First-principles data

crystal & symmetry & case & theory & remark & result \\
\hline
Li4GeO4 & Cmcm & interstitial O & r²SCAN with HSE06 band edges & further charges may be stable & unpaired electrons (charge +1) 1; unpaired electrons (charge 0) 0.00; unpaired electrons (charge -2) 0.00 \\
Ag2SnTeSe2 & Cmc21 & (100) surface, ending in AgSe over SnTe & r²SCAN+rVV10 & - & tensile surface stress averaged over directions -0.2 N/m \\
zinc-blende GaAs & F4̄3m & arsenic vacancy (V_As) & r²SCAN with HSE06 band edges & - & zero phonon line (hole capture at charge 0) 0.73 eV; relaxation energy (hole capture at charge 0) 0.56 eV; mean phonon energy (hole capture at charge 0) 12 meV; lower bound on the Huang Rhys factor (hole capture at charge 0) 46.7; classical barrier to nonradiative capture (hole capture at charge 0) 0.01 eV \\
monoclinic ZrO₂ & - & hydrogen interstitial (Hᵢ) & HSE06 & - & transition level above valence band (+1/-1) 4.02 eV; transition level below conduction band (+1/-1) 1.23 eV \\